Relaxed structures from a DFT study of these cases, among others:
- tricarbonyl(trimethylenemethane)ruthenium adsorbed on a full inhibitor layer of FC6H4NH2 (bound by FC6H4NH2 → C6H5NF* + ½ H2; 2.5 per nm²) on bare Ru(0001)
- the reaction Ru(tmm)(CO)3 → C7H5O3Ru* + H* (by C-H scission; Ru(tmm)(CO)3 = tricarbonyl(trimethylenemethane)ruthenium) at a full inhibitor layer of FC6H4NH2 (bound by FC6H4NH2 → C6H5NF* + ½ H2; 2.5 per nm²) on bare Ru(0001)
- the reaction [C6H5FN]* + Ru(tmm)(CO)3 → [C6H5FN]Ru(tmm)(CO)2* + CO (Ru(tmm)(CO)3 = tricarbonyl(trimethylenemethane)ruthenium) at a full inhibitor layer of FC6H4NH2 (bound by FC6H4NH2 → C6H5NF* + ½ H2; 2.5 per nm²) on bare Ru(0001)
- the reaction Ru(tmm)(CO)3 → Ru(tmm)(CO)2* + CO* (Ru(tmm)(CO)3 = tricarbonyl(trimethylenemethane)ruthenium) at a full inhibitor layer of FC6H4NH2 (bound by FC6H4NH2 → C6H5NF* + ½ H2; 2.5 per nm²) on bare Ru(0001)
- tricarbonyl(trimethylenemethane)ruthenium adsorbed on a full inhibitor layer of FC6H4NH2 (bound by FC6H4NH2 → C6H5NF* + ½ H2; 2.5 per nm²), less one molecule per cell, on bare Ru(0001)
- the reaction Ru(tmm)(CO)3 → Ru(tmm)(CO)2* + CO* (Ru(tmm)(CO)3 = tricarbonyl(trimethylenemethane)ruthenium) at a full inhibitor layer of FC6H4NH2 (bound by FC6H4NH2 → C6H5NF* + ½ H2; 2.5 per nm²), less one molecule per cell, on bare Ru(0001)
- the reaction Ru(tmm)(CO)3 → C7H5O3Ru* + H* (by C-H scission; Ru(tmm)(CO)3 = tricarbonyl(trimethylenemethane)ruthenium) at a full inhibitor layer of FC6H4NH2 (bound by FC6H4NH2 → C6H5NF* + ½ H2; 2.5 per nm²), less one molecule per cell, on bare Ru(0001)
- the reaction Ru(tmm)(CO)3 → Ru(tmm)(CO)3* (between the inhibitors; Ru(tmm)(CO)3 = tricarbonyl(trimethylenemethane)ruthenium) at a full inhibitor layer of FC6H4NH2 (bound by FC6H4NH2 → C6H5NF* + ½ H2; 2.5 per nm²), less one molecule per cell, on bare Ru(0001)

They can include metastable forms and reference structures, such as a clean host or a free molecule. Learned potentials proposed many of the starting structures, and made any amorphous part.

A slab (C18F3H15N3Ru100), relaxed in r2SCAN+rVV10 with the first 50 atoms held:
139
Lattice="13.485 0 0 -6.7425 11.6784 0 0 0 22.5" pbc="T T F"
Ru 0 1.557 6
Ru 2.697 1.557 6
Ru 5.394 1.557 6
Ru 8.091 1.557 6
Ru 10.788 1.557 6
Ru -1.349 3.893 6
Ru 1.348 3.893 6
Ru 4.045 3.893 6
Ru 6.742 3.893 6
Ru 9.439 3.893 6
Ru -2.697 6.229 6
Ru 0 6.229 6
Ru 2.697 6.229 6
Ru 5.394 6.229 6
Ru 8.091 6.229 6
Ru -4.046 8.564 6
Ru -1.349 8.564 6
Ru 1.348 8.564 6
Ru 4.045 8.564 6
Ru 6.742 8.564 6
Ru -5.394 10.9 6
Ru -2.697 10.9 6
Ru 0 10.9 6
Ru 2.697 10.9 6
Ru 5.394 10.9 6
Ru 1.348 0.779 8.126
Ru 4.045 0.779 8.126
Ru 6.742 0.779 8.126
Ru 9.439 0.779 8.126
Ru 12.136 0.779 8.126
Ru 0 3.114 8.126
Ru 2.697 3.114 8.126
Ru 5.394 3.114 8.126
Ru 8.091 3.114 8.126
Ru 10.788 3.114 8.126
Ru -1.349 5.45 8.126
Ru 1.348 5.45 8.126
Ru 4.045 5.45 8.126
Ru 6.742 5.45 8.126
Ru 9.439 5.45 8.126
Ru -2.697 7.786 8.126
Ru 0 7.786 8.126
Ru 2.697 7.786 8.126
Ru 5.394 7.786 8.126
Ru 8.091 7.786 8.126
Ru -4.046 10.121 8.126
Ru -1.349 10.121 8.126
Ru 1.348 10.121 8.126
Ru 4.045 10.121 8.126
Ru 6.742 10.121 8.126
Ru -1.346 3.891 10.242
Ru 9.443 3.893 10.215
Ru -2.69 6.222 10.248
Ru 2.694 6.233 10.215
Ru -4.048 8.563 10.241
Ru 1.348 8.567 10.242
Ru -2.7 10.899 10.217
Ru 5.394 1.55 10.26
Ru 8.096 1.548 10.256
Ru -0.006 1.559 10.257
Ru 2.689 1.558 10.256
Ru 10.785 1.551 10.253
Ru 1.355 3.896 10.267
Ru 4.04 3.895 10.257
Ru 6.748 3.896 10.258
Ru 0.001 6.235 10.25
Ru 5.4 6.235 10.255
Ru 8.092 6.223 10.266
Ru -1.356 8.562 10.252
Ru 4.051 8.563 10.254
Ru 6.742 8.567 10.256
Ru -5.397 10.906 10.252
Ru -0.005 10.9 10.267
Ru 2.699 10.898 10.258
Ru 5.393 10.899 10.273
Ru 9.46 0.724 12.309
Ru 1.289 0.793 12.304
Ru 4.044 0.794 12.31
Ru 12.161 0.751 12.305
Ru -0.006 3.074 12.284
Ru 5.395 3.114 12.285
Ru 8.079 3.105 12.305
Ru 10.822 3.095 12.348
Ru 1.296 5.444 12.325
Ru 4.065 5.442 12.302
Ru -1.351 5.477 12.294
Ru 9.467 5.499 12.325
Ru -2.665 7.773 12.292
Ru -0.019 7.765 12.293
Ru 2.697 7.817 12.345
Ru 5.436 7.826 12.308
Ru 8.057 7.812 12.283
Ru -4.073 10.102 12.341
Ru -1.317 10.071 12.336
Ru 1.389 10.132 12.284
Ru 6.711 10.117 12.304
Ru 4.059 10.152 12.307
Ru 6.764 0.763 12.354
Ru 2.682 3.105 12.356
Ru 6.751 5.471 12.356
C 4.196 0.648 14.435
C 9.396 2.573 14.387
C 8.149 3.294 14.43
C 10.657 3.265 14.428
C 2.617 4.689 14.429
C 8.159 4.742 14.432
C 10.653 4.707 14.38
C 3.877 5.406 14.426
C 3.875 6.847 14.383
C 1.397 6.867 14.386
C 2.644 7.591 14.427
C -2.563 9.451 14.374
C -3.82 10.165 14.414
C -3.791 11.605 14.387
C -1.294 11.596 14.435
N 6.612 0.628 14.479
N 2.649 3.325 14.476
C 1.375 5.43 14.469
N 6.962 5.398 14.475
C 9.421 5.447 14.469
C -1.311 10.15 14.478
H 2.048 0.431 14.731
H 9.405 1.537 14.726
H -1.914 5.2 14.706
H 0.513 7.414 14.719
H 4.768 7.375 14.72
H -2.597 8.408 14.698
H 7.379 0.012 14.753
H 4.189 1.654 14.839
H 7.281 2.786 14.835
H 1.734 2.971 14.757
H 4.751 4.91 14.834
H 7.113 6.369 14.755
H 0.503 4.936 14.887
H 9.433 6.45 14.884
H -0.446 9.642 14.894
F 11.662 2.693 15.176
F 2.64 8.753 15.165
F -4.809 9.579 15.175

A slab (C25F3H21N3O3Ru101), relaxed in r2SCAN+rVV10 with the first 50 atoms held:
156
Lattice="13.485 0 0 -6.7425 11.6784 0 0 0 27.5" pbc="T T F"
Ru 0 1.557 6
Ru 2.697 1.557 6
Ru 5.394 1.557 6
Ru 8.091 1.557 6
Ru 10.788 1.557 6
Ru -1.349 3.893 6
Ru 1.348 3.893 6
Ru 4.045 3.893 6
Ru 6.742 3.893 6
Ru 9.439 3.893 6
Ru -2.697 6.229 6
Ru 0 6.229 6
Ru 2.697 6.229 6
Ru 5.394 6.229 6
Ru 8.091 6.229 6
Ru -4.046 8.564 6
Ru -1.349 8.564 6
Ru 1.348 8.564 6
Ru 4.045 8.564 6
Ru 6.742 8.564 6
Ru -5.394 10.9 6
Ru -2.697 10.9 6
Ru 0 10.9 6
Ru 2.697 10.9 6
Ru 5.394 10.9 6
Ru 1.348 0.779 8.126
Ru 4.045 0.779 8.126
Ru 6.742 0.779 8.126
Ru 9.439 0.779 8.126
Ru 12.136 0.779 8.126
Ru 0 3.114 8.126
Ru 2.697 3.114 8.126
Ru 5.394 3.114 8.126
Ru 8.091 3.114 8.126
Ru 10.788 3.114 8.126
Ru -1.349 5.45 8.126
Ru 1.348 5.45 8.126
Ru 4.045 5.45 8.126
Ru 6.742 5.45 8.126
Ru 9.439 5.45 8.126
Ru -2.697 7.786 8.126
Ru 0 7.786 8.126
Ru 2.697 7.786 8.126
Ru 5.394 7.786 8.126
Ru 8.091 7.786 8.126
Ru -4.046 10.121 8.126
Ru -1.349 10.121 8.126
Ru 1.348 10.121 8.126
Ru 4.045 10.121 8.126
Ru 6.742 10.121 8.126
Ru 10.789 1.55 10.238
Ru 8.095 1.551 10.247
Ru -1.343 3.887 10.236
Ru 4.037 3.891 10.249
Ru 9.446 3.892 10.218
Ru -2.694 6.222 10.241
Ru 0.001 6.238 10.247
Ru 2.696 6.229 10.215
Ru -4.055 8.565 10.238
Ru -1.349 8.562 10.244
Ru 1.346 8.565 10.237
Ru 4.054 8.571 10.23
Ru -2.695 10.898 10.226
Ru 5.397 1.547 10.256
Ru -0.004 1.556 10.255
Ru 2.693 1.56 10.255
Ru 1.353 3.893 10.268
Ru 6.747 3.896 10.262
Ru 5.406 6.231 10.259
Ru 8.086 6.225 10.259
Ru 6.75 8.563 10.278
Ru -5.391 10.896 10.256
Ru -0.003 10.9 10.265
Ru 2.698 10.898 10.257
Ru 5.395 10.891 10.262
Ru 9.481 0.738 12.289
Ru 12.167 0.74 12.295
Ru 1.298 0.795 12.3
Ru 4.043 0.8 12.328
Ru 6.788 0.776 12.344
Ru -0.007 3.067 12.286
Ru 5.397 3.11 12.278
Ru 8.104 3.101 12.293
Ru 1.272 5.449 12.333
Ru 4.052 5.443 12.292
Ru -1.374 5.471 12.28
Ru 9.464 5.498 12.328
Ru -2.682 7.784 12.275
Ru -0.008 7.765 12.294
Ru 5.37 7.799 12.336
Ru -4.041 10.117 12.339
Ru -1.312 10.063 12.349
Ru 1.391 10.12 12.281
Ru 4.033 10.163 12.295
Ru 2.688 3.116 12.357
Ru 10.808 3.075 12.374
Ru 6.739 5.438 12.378
Ru 2.718 7.803 12.361
Ru 8.087 7.799 12.36
Ru 6.728 10.158 12.379
C 6.693 8.557 13.74
C 3.086 0.032 14.395
C 4.335 0.727 14.448
C 9.799 2.645 14.445
C 8.432 3.147 14.424
C 10.889 3.556 14.443
C 2.555 4.744 14.415
C -2.84 4.982 14.359
C 9.302 5.495 14.445
C 3.741 5.581 14.395
C 1.123 6.786 14.382
C 3.591 7.031 14.414
C 2.299 7.623 14.439
C -2.462 9.525 14.386
C -3.707 10.265 14.422
C -1.171 11.646 14.44
N 6.74 0.655 14.47
N 2.713 3.384 14.458
C 8.2 4.566 14.452
C 1.248 5.356 14.476
C -1.204 10.199 14.487
H 6.303 4.259 14.607
N 6.923 5.069 14.584
H 7.509 0.034 14.729
H -2.026 5.625 14.698
H 0.191 7.242 14.722
H -2.528 8.488 14.719
H 2.19 0.537 14.752
H 9.982 1.65 14.841
H 1.854 2.95 14.797
H 9.114 6.484 14.848
H 4.408 7.617 14.817
H 4.359 1.731 14.857
H 7.666 2.512 14.859
H 0.423 4.769 14.866
H 4.595 5.191 14.933
O 6.591 8.478 14.925
H -0.337 9.684 14.891
F -1.442 3.199 15.106
F 2.137 8.817 15.101
F -4.645 9.738 15.263
H 8.992 7.18 16.748
H 9.523 4.7 16.859
Ru 6.701 5.415 16.937
C 5.734 3.807 17.063
C 5.222 6.562 17.076
O 5.165 2.824 17.27
O 4.352 7.261 17.365
C 8.224 6.994 17.489
C 8.724 4.61 17.586
H 7.782 7.879 17.928
H 8.675 3.667 18.117
C 8.261 5.788 18.246
C 7.094 5.57 19.058
H 6.622 6.424 19.531
H 7.001 4.632 19.592

A slab (C24F3H21N3O2Ru101), relaxed in r2SCAN+rVV10 with the first 50 atoms held:
154
Lattice="13.485 0 0 -6.7425 11.6784 0 0 0 27.5" pbc="T T F"
Ru 0 1.557 6
Ru 2.697 1.557 6
Ru 5.394 1.557 6
Ru 8.091 1.557 6
Ru 10.788 1.557 6
Ru -1.349 3.893 6
Ru 1.348 3.893 6
Ru 4.045 3.893 6
Ru 6.742 3.893 6
Ru 9.439 3.893 6
Ru -2.697 6.229 6
Ru 0 6.229 6
Ru 2.697 6.229 6
Ru 5.394 6.229 6
Ru 8.091 6.229 6
Ru -4.046 8.564 6
Ru -1.349 8.564 6
Ru 1.348 8.564 6
Ru 4.045 8.564 6
Ru 6.742 8.564 6
Ru -5.394 10.9 6
Ru -2.697 10.9 6
Ru 0 10.9 6
Ru 2.697 10.9 6
Ru 5.394 10.9 6
Ru 1.348 0.779 8.126
Ru 4.045 0.779 8.126
Ru 6.742 0.779 8.126
Ru 9.439 0.779 8.126
Ru 12.136 0.779 8.126
Ru 0 3.114 8.126
Ru 2.697 3.114 8.126
Ru 5.394 3.114 8.126
Ru 8.091 3.114 8.126
Ru 10.788 3.114 8.126
Ru -1.349 5.45 8.126
Ru 1.348 5.45 8.126
Ru 4.045 5.45 8.126
Ru 6.742 5.45 8.126
Ru 9.439 5.45 8.126
Ru -2.697 7.786 8.126
Ru 0 7.786 8.126
Ru 2.697 7.786 8.126
Ru 5.394 7.786 8.126
Ru 8.091 7.786 8.126
Ru -4.046 10.121 8.126
Ru -1.349 10.121 8.126
Ru 1.348 10.121 8.126
Ru 4.045 10.121 8.126
Ru 6.742 10.121 8.126
Ru -1.345 3.888 10.241
Ru 9.441 3.889 10.211
Ru -2.69 6.222 10.245
Ru 0.001 6.237 10.245
Ru 2.695 6.231 10.215
Ru -4.051 8.565 10.244
Ru -1.353 8.563 10.248
Ru 1.349 8.567 10.243
Ru -2.698 10.898 10.219
Ru 5.397 1.55 10.258
Ru -0.006 1.559 10.257
Ru 2.69 1.559 10.255
Ru 8.096 1.552 10.256
Ru 10.785 1.551 10.25
Ru 1.353 3.894 10.267
Ru 4.041 3.894 10.252
Ru 6.747 3.903 10.27
Ru 5.406 6.236 10.262
Ru 8.084 6.228 10.263
Ru 4.057 8.564 10.252
Ru 6.743 8.568 10.262
Ru -5.398 10.905 10.251
Ru -0.002 10.901 10.267
Ru 2.703 10.897 10.261
Ru 5.396 10.898 10.269
Ru 9.471 0.73 12.305
Ru 12.164 0.745 12.301
Ru 1.295 0.79 12.302
Ru 4.048 0.795 12.312
Ru -0.003 3.067 12.285
Ru 5.394 3.112 12.283
Ru 8.09 3.107 12.304
Ru 1.274 5.445 12.337
Ru 4.052 5.439 12.286
Ru -1.364 5.472 12.293
Ru 9.45 5.493 12.282
Ru -2.669 7.777 12.284
Ru -0.014 7.759 12.295
Ru 2.703 7.81 12.348
Ru 5.429 7.826 12.309
Ru 8.056 7.812 12.292
Ru -4.067 10.107 12.333
Ru -1.312 10.066 12.341
Ru 1.392 10.129 12.285
Ru 4.063 10.149 12.306
Ru 6.717 10.121 12.307
Ru 6.772 0.773 12.354
Ru 2.685 3.107 12.354
Ru 10.819 3.076 12.376
Ru 6.749 5.482 12.402
C -2.738 4.797 14.336
C 4.214 0.661 14.436
C 9.679 2.567 14.423
C 8.365 3.191 14.441
C 8.268 4.629 14.45
C 2.547 4.704 14.415
C 9.456 5.439 14.397
C 3.765 5.491 14.376
C 1.207 6.805 14.376
C 3.682 6.94 14.374
C 2.417 7.599 14.426
C -2.516 9.462 14.368
C -3.78 10.167 14.405
C -3.766 11.609 14.382
C -1.272 11.618 14.438
N 6.626 0.659 14.478
N 2.663 3.344 14.465
C 10.858 3.368 14.462
C 1.271 5.371 14.482
C -1.272 10.17 14.481
N 7.048 5.256 14.626
H 2.066 0.419 14.732
H -1.867 5.378 14.655
H 0.296 7.303 14.719
H 4.54 7.49 14.748
H -2.551 8.421 14.698
H 7.401 0.056 14.758
H 9.769 1.542 14.783
H 4.201 1.666 14.842
H 1.782 2.935 14.781
H 6.372 4.515 14.8
H 9.373 6.447 14.783
H 7.551 2.618 14.877
H 0.427 4.821 14.889
H 4.606 5.049 14.888
H -0.402 9.673 14.901
F -1.523 2.899 15.133
F 2.324 8.771 15.14
F -4.753 9.576 15.169
O 6.029 9.251 15.917
C 6.379 8.162 16.07
Ru 6.891 6.433 16.619
H -3.634 6.354 16.745
C 5.156 5.877 17.039
C 9.057 6.91 17.228
H 8.647 4.265 17.32
H -4.254 7.97 17.369
O 4.138 5.61 17.514
C 7.921 4.862 17.864
C 8.248 6.218 18.172
H 7.269 4.316 18.535
C 7.163 6.994 18.701
H 7.315 8.054 18.862
H 6.457 6.517 19.371
